First-principles data

formula, case, theory, remark, net spin moment (charge state -1) [μB], "length of the O atom's shortest bond, to C (charge state -1) [Å]", intrinsic atomic orbital (IAO) charge of the O atom (charge state -1) [e]
"undercoordinated C site (three Si neighbors, one dangling bond) to which O has been added near the boundary between SiO2 and the polar planes of 4H-SiC", "0.9 Å into the 4H-SiC from interface 2, the C face, (000-1), of 4H-SiC against SiO2", HSE06 hybrid DFT, one site in one model; the passivant also bonds to other atoms, 0.00, 1.422, -0.69